Ba4HfSnO8 (Cmmm) | PET-MAD-S 1.6 (machine-learned potential) | transverse speed of sound in a polycrystal 2.983 km/s | elastic Debye temperature 387.7 K
Ti2WIn (P4/mmm), +2% uniaxial strain along [110] | DFT-r2SCAN | density of states within about 0.2 eV of the Fermi level 0.587 states/eV per atom | mean Fermi velocity 3.575 10⁵ m/s | energy relative to the unstrained cell 4.414 meV/atom | uniaxial stress, positive in tension 4.054 GPa
tetragonal Sc3GaN4 (I4/mmm), at 10 GPa | DFT-PBEsol (remark: without LO-TO splitting) | highest zone-center phonon frequency 591 cm⁻¹
cubic MgHfPd2 (Fm-3m) | r²SCAN-L | density of states within about 0.2 eV of the Fermi level 0.586 states/eV per atom | mean Fermi velocity 6.047 10⁵ m/s
orthorhombic CsRbAu2O4 (Amm2) | r²SCAN+D3(BJ)-ATM | formation energy -0.90 eV per atom
rhombohedral In4AlAs5 (R3m) | BLYP+D3 | volume 28.7 Å³ per atom
La2Au (R-3m) | PET-OMat-S (machine-learned potential) | lowest optical phonon at the zone centre (negative if imaginary) 76.76 cm⁻¹
rhombohedral CdIn2SiO6 (R-3) | DFT-PBEsol | formation energy -1.77 eV per atom